Calculated properties

free-standing ZrO$_2$ slab (parent phase: monoclinic P21/c, orientation: (001), cation layers: 6), 2 × 1 lateral supercell, no passivation, Al_Zr ×1 and F_O ×1 per 54 Å² cell, dopants in the outermost cation plane by r2SCAN on r2SCAN+rVV10 geometries (remark: the same calculation in r2SCAN+rVV10 missed its lab check) => segregation energy relative to the film center (negative = favorable) -1.644 eV per Al
free-standing La$_2$O$_3$ (0001) thin film of 6 cation layers (hexagonal, P-3m1), 2×2 surface cell of 53 Å² with 1 Al on La sites in the second cation layer from the surface, unterminated, Miller indices referred to a 3.9 × 3.9 × 6.1 Å cell by r2SCAN+rVV10 (remark: this method missed its lab check) => segregation energy relative to the film center (negative = favorable) -0.226 eV per Al